r2SCAN run on BiS3Cl3 (P-3) finished: bulk modulus B0 = 6 GPa
r2SCAN+rVV10 run on BeB2N2 (R-3m) finished: magnetization M = 0.0 Bohr magnetons per atom
the study of adsorption in HSE06 (starting from r2SCAN's structures) run on C₂Hf₅N₈Sc₅(100) surface (No. 65) finished: Ead of H using HSE06 = -0.07 eV
HSE06, as a correction to r2SCAN run on O₅RaSn₂(001) surface (No. 2) finished: HSE06 ionization potential of the most stable surface = 4.48 eV, EA (HSE06) = 0.84 eV
r2SCAN run on half-Heusler CoNbSb finished: shear modulus G = 59 GPa, Young's modulus (Y) = 157 GPa
r2SCAN run on B₃Co₁₀Ga (No. 225) finished: largest local moment = 1.74 Bohr magnetons, magnetization = 1.06 T, magnitude of the spin polarisation of the Fermi-level density of states = 68 %, lowest energy among non-FM spin configurations, referenced to FM = 62 meV per magnetic atom
r2SCAN run on ordered Sr₀.₇₅Ca₀.₂₅O₂(201) surface (No. 123) (remark: perhaps lowered by a distortion) finished: surface energy γ = 1.1 J m-2
r2SCAN+U+rVV10 run on T′-lanthanum copper oxide(103) surface (No. 139) finished: surface energy γ = 1.1 J m-2